Computed values

We ran HSE on RbYBe2F8 (C2/m) and found that its theoretical band gap is 8.9 eV.

We ran HSE on Ba3CeNi2O8 (P-3m1) and found that its theoretical band gap is 3.0 eV.

We ran HSE on orthorhombic Ca$_{5}$Sb$_{4}$ (No. 64) and found that its theoretical band gap is 0.3 eV.

We ran r²SCAN on orthorhombic CePd3In2 (Pnma) and found that its theoretical band gap is 0.0 eV.